- SiGe (F-43m) with Sb on 6.25% of the Si sites (1.5×10²¹ cm⁻³), ordered alloy, periodic array of neutral dopants, at the undoped r2SCAN lattice, no spin-orbit coupling: TASK on r²SCAN geometries (remark: the same calculation in HSE06 missed its lab check; the sampled k-points may miss some valleys) electron optical effective mass (undoped host, same electron concentration, jellium background) 0.380 m_e, unscreened ħω_p (undoped host, same electron count, jellium background) 2.31 eV
- NH3 on the Si-terminated (021) facet of TiSi2 in the C49 structure (axis convention a < c < b): r²SCAN+rVV10//rev-vdW-DF2 (remark: the same calculation in rev-vdW-DF2 missed its lab check on binding energies) ΔG of adsorption at 200 °C and a pressure of 10 Pa, harmonic adsorbate model 0.39 eV, ΔG of adsorption at 300 °C and a pressure of 10 Pa, harmonic adsorbate model 0.62 eV, ΔG of adsorption at 400 °C and a pressure of 10 Pa, harmonic adsorbate model 0.85 eV
- single In interstitial in silicon-rich amorphous SiN:H with 13% H content, lowest-energy site per supercell, averaged over supercells: DD-PBE0 on r²SCAN geometries (remark: not checked against measurements; the glass is a bond-switching model; charge or spin leaves the guest in some cells) E(+/0) - E_VBM 2.67 eV
- the gas-phase dissociative electron attachment e⁻ + Rh(NH2)3 → Rh(NH2)2⁻ + NH2: PBE0-D3(BJ)//ωB97X-D3(BJ) (remark: not checked against measurements; a ground state's spin is unsure) thermochemical threshold at 0 K 1.71 eV
- N_O defect in a-In-Ga-O (In/Ga = 1/2), site-averaged (n = 3), host O bonded to 1 In and 2 Ga before substitution: HSE06 (remark: a learned potential made the glass; not checked against measurements, and a related check on crystals missed) E(+/−) - E_VBM 1.94 eV
- orthorhombic platinum digermanide (Pnnm, #58), relaxed using the r2SCAN functional, c the shortest axis and b the longest: PBEsol + Boltzmann transport with a constant mean free path (remark: the same calculation in r2SCAN missed its lab check) ordinary Hall coefficient for B ∥ a and ωcτ ≪ 1 at 295 K (RH < 0 for electrons) 8.34 ×10⁻¹⁰ m³/C, ordinary Hall coefficient R0 at 295 K in a weak field parallel to b (negative for electron-like carriers) 3.72 ×10⁻¹⁰ m³/C, ordinary part of the weak-field Hall coefficient at 295 K for H//c (RH < 0 if electron-like) 4.60 ×10⁻¹⁰ m³/C, ordinary Hall coefficient R0 in the weak-field limit at 295 K, averaged over directions (negative for electron-like carriers) 5.55 ×10⁻¹⁰ m³/C
- bixbyite In2O3 (Ia-3), interstitial H next to interstitial O, charge -1, C3 symmetry, local vibrational mode: the highest of 5, mainly a stretch of O-H: r2SCAN harmonic frequency ω 3693 cm⁻¹, harmonic vibrational frequency of the deuterated defect (H → D) 2686 cm⁻¹, harmonic wavenumber after ¹⁶O → ¹⁸O isotopic substitution of the defect's oxygen 3681 cm⁻¹
- polar orthorhombic (Pca21) Hf0.5Zr0.5O2 with Sc on 6.25% of the cation sites and compensating vacancies on 1.56% of the O sites, (001) film at -1% biaxial strain, one quasi-random Hf15Zr15Sc2O63 cell, uniform polarization reversal with oxygen crossing the cation planes, through Pbcm: HSE06 on r²SCAN+rVV10 geometries (remark: not checked against measurements) activation barrier for ferroelectric switching 173.0 meV per formula unit
- CH2CHCC on the (111) surface of molybdenum: r²SCAN+rVV10//rev-vdW-DF2 (remark: the same calculation in rev-vdW-DF2 missed its lab check) formation energy with CH4(g) and H2(g) as reference states 3.26 eV
- gas-phase ligand-exchange reaction Ta(CH3)3Cl2 + SiH2Cl2 → Ta(CH3)2Cl3 + SiH2ClCH3: ωB97X-D3(BJ) singlet TS entropy relative to isolated reactants (T = 298 K, p = 1 bar) -191.8 J/(mol K), vibrational zero-point component of Δ‡H on the singlet PES referenced to the separated reactants 7.9 kJ/mol
- monoclinic P21/c ZrO2 with Ce replacing 6.25% of the cations, the Ce filling neighbouring cation planes one after another, normal to the polar phase's c axis, Zr30Ce2O64 supercell, cell shape and volume relaxed to zero stress: LDA orientationally averaged static dielectric constant, clamped cell 20.3, minimum principal value of the static relative permittivity tensor at fixed strain 16.8, intermediate principal value of the clamped static dielectric tensor 21.1, highest principal static relative permittivity at constant strain 23.0
- gas-phase reaction between SiH2Cl2 and atomic H yielding SiHCl2 and H2 by abstraction: r²SCAN-D4//ωB97X-D3(BJ) ΔH_rxn at 298 K -64.5 kJ/mol